r2SCAN (VASP) gives Sn substituting for B at the (111) coherent twin boundary in cubic BP [F-43m] (rotational twin, charge state +1) a closest tin–phosphorus contact at the position nearest the plane of the fault of 2.327 Å, an off-center displacement of Sn at the site closest to the fault plane of 0.02 Å, a Bader charge of Sn far from the fault of 0.9 e, a distance from Sn to its nearest P neighbor in the bulk-like region far from the fault of 2.325 Å and an off-center displacement of Sn far from the fault of 0.01 Å.